DFT results

trigonal ordered PbSe0.8Te0.2 [P-3m1] was studied in DFT-PBEsol, where its heat of formation equals -0.4 eV/atom.
tetragonal S2SeSn5Te2 [I4mm] was studied in DFT (LDA), where its heat of formation equals -0.4 eV/atom.
Within RPA@r2SCAN, CaPAsO6 [P312] is found to have a heat of formation of -2.3 eV/atom.
orthorhombic ordered PbAs0.5P0.5 [Amm2] was studied in PET-MAD-S 1.6 (machine-learned potential), where its heat of formation equals 0.1 eV/atom.
Within SCAN+rVV10, rhombohedral Sb2SiTe4 [R-3m] (R-3m chemical order, 20% hetero-pairs) (remark: doubtful: it includes the strain energy of another functional's geometry) is found to have a heat of formation of 0.0 eV/atom.
rhombohedral Ge5Pb3 [R3m] was studied in WC (remark: doubtful: it includes the strain energy of another functional's geometry), where its heat of formation equals 0.2 eV/atom.
tetragonal Au2NiSn [P4/mmm] was studied in RPA@r2SCAN (remark: doubtful: it includes the strain energy of another functional's geometry), where its heat of formation equals 0.1 eV/atom.
C6HBr2N3O6 [C2] was studied in SevenNet-l3i5+D3(BJ) (machine-learned potential), where its heat of formation equals -0.1 eV/atom.
Within DFT-PBEsol, MgCd2SSe2 [Imm2] is found to have a heat of formation of -0.8 eV/atom.
Experimentally, Mg2Ni (P6222) has a formation enthalpy of -51.9 kJ/mol. cubic Mg2Ni [Fm-3m] was studied in DFT-PBEsol, where its heat of formation equals 0.1 eV/atom.
cubic H6NaPbRh [F-43m] was studied in AM05, where its heat of formation equals -0.1 eV/atom.
Within revTPSS, trigonal Ga3Mg3O14SbSi2 [P321] (remark: doubtful: it includes the strain energy of another functional's geometry) is found to have a heat of formation of -2.3 eV/atom.